Simulation summary

amorphous InGaZnO4, In atom (with a share of the trapped electrons; neighbours O at 2.16, 2.18 and 2.32 Å; H at 2.12 Å; nearest metal Zn at 2.63 Å; 1.94 Å from the defect) at an O vacancy holding one H (charge -1; as H on metal; the missing O was bonded to 2 In and 1 Zn; nearest metals In at 1.9 Å, Zn at 2.2 Å, In at 2.2 Å, Ga at 3.3 Å and Ga at 3.6 Å)
functional: DFT-r2SCAN
remark: not checked against measurements; a learned potential made the glass; it may ionize in a larger cell; metals trap two of the electrons, and in HSE06 such forms are almost never as stable as charge +1; includes a lasting rearrangement of the glass; without the cell's charged background, about 0.2 eV higher per unit of positive charge; with the core hole its sign may differ
initial-state contribution to the In 1s binding energy shift from the average over In atoms in the defect-free film: 0.15 eV
defect-induced initial-state shift in the In 1s binding energy of the same atom: 0.28 eV

amorphous indium-gallium oxide (3:1 In:Ga), In atom (bonded to 5 O; 3.31 Å from the defect) at an O vacancy holding two H (charge 0; as two H on metals; the missing O was bonded to 2 In and 2 Ga; nearest metals Ga at 2.1 Å, In at 2.1 Å, Ga at 2.2 Å, In at 2.5 Å and Ga at 3.3 Å)
functional: DFT-r2SCAN
remark: not checked against measurements; a learned potential made the glass; with the core hole its sign may differ
initial-state contribution to the In 1s binding energy shift from the average over In atoms in the defect-free film: -0.06 eV
defect-induced initial-state shift in the In 1s binding energy of the same atom: 0.04 eV